{"compound": "ordered Ga0.5Al0.5N", "space_group": "Pmn21", "method": "r2SCAN", "maximum first-shell Ga–neighbour separation r_max [Å]": 1.960}